Calculated properties

compound, space group, case, theory, remark, result, observed
ordered Mg0.5Zn0.5O, P3m1, (0001)-plane biaxial strain: +2%, DFT (PBEsol), -, unit-cell parameter a 3.328 Å; length of lattice vector c 15.03 Å; density 4.202 g/cm^3; average nearest-neighbour interatomic distance 1.987 Å; shortest O–neighbor distance in the first coordination shell 1.977 Å; maximum first-shell bond length around oxygen 2.012 Å, -
NiAgCu, I4mm, at 3 gigapascals, DFT (r2SCAN), -, unit-cell parameter a 2.717 Å; length of lattice vector c 10.39 Å; density 9.966 g/cm^3; average nearest-neighbour interatomic distance 2.501 Å, -
Ta3Ti2WN6, P3, (0001)-plane biaxial strain: +1.2%, DFT (PBE), -, unit-cell parameter a 5.236 Å; length of lattice vector c 5.725 Å; density 11.07 g/cm^3; average nearest-neighbour interatomic distance 2.065 Å; shortest Ta–neighbor distance in the first coordination shell 2.156 Å; maximum first-shell bond length around tantalum 2.180 Å, -
Y2NiBiO7, Imma, -, PBE+U, -, unit-cell parameter a 7.283 Å; unit cell dimension b 7.489 Å; length of lattice vector c 10.44 Å, -
Co3NiC2, Pm, (001)-plane biaxial strain: +1.2%, DFT (PBEsol), -, unit-cell parameter a 4.344 Å; unit cell dimension b 2.876 Å; length of lattice vector c 4.311 Å; density 8.002 g/cm^3; average nearest-neighbour interatomic distance 1.872 Å; shortest Ni–neighbor distance in the first coordination shell 1.913 Å, -
layered LiVS2, -, -, DFT (LDA), -, unit-cell parameter a 3.239 Å; length of lattice vector c 6.102 Å; density 3.655 g/cm^3; average nearest-neighbour interatomic distance 2.381 Å, "a = 3.38, c = 6.138 Å"
ordered Cd0.75Zn0.25S0.25Se0.75, Cm, -, DFT (PBEsol), -, unit-cell parameter a 15.51 Å; unit cell dimension b 4.151 Å; length of lattice vector c 7.238 Å; density 5.404 g/cm^3; average nearest-neighbour interatomic distance 2.508 Å; angle β between the conventional lattice vectors a and c 117.7 °, -
Ge3Si3N8, C2, -, DFT (PBEsol), -, unit-cell parameter a 9.369 Å; unit cell dimension b 6.641 Å; length of lattice vector c 6.579 Å; density 4.708 g/cm^3; average nearest-neighbour interatomic distance 1.764 Å; angle β between the conventional lattice vectors a and c 134.5 °, -
Be3ZnO4, I-42m, (001)-plane biaxial strain: +1.5%, DFT (PBEsol), -, unit-cell parameter a 4.087 Å; length of lattice vector c 7.715 Å; density 4.032 g/cm^3; average nearest-neighbour interatomic distance 1.701 Å; shortest O–neighbor distance in the first coordination shell 1.657 Å; maximum first-shell bond length around oxygen 1.695 Å, -
RuNiAl2, P4/mmm, -, DFT (PBEsol), -, unit-cell parameter a 2.971 Å; length of lattice vector c 5.675 Å; density 7.084 g/cm^3; average nearest-neighbour interatomic distance 2.534 Å; shortest Ni–neighbor distance in the first coordination shell 2.533 Å; maximum first-shell bond length around nickel 2.971 Å, -
Nb5Mn5Si6, P31m, at 2 gigapascals, DFT (PBE), -, unit-cell parameter a 7.207 Å; length of lattice vector c 5.041 Å; density 6.647 g/cm^3; average nearest-neighbour interatomic distance 2.464 Å; shortest Nb–neighbor distance in the first coordination shell 2.458 Å; maximum first-shell bond length around niobium 3.222 Å, -
Mg4As2BrCl, P2/m, -, DFT (PBE), doubtful: the cell's symmetry or starting geometry may have kept it from a lower structure, unit-cell parameter a 6.827 Å; unit cell dimension b 4.049 Å; length of lattice vector c 6.949 Å; density 3.309 g/cm^3; average nearest-neighbour interatomic distance 2.726 Å; angle β between the conventional lattice vectors a and c 108.8 °, -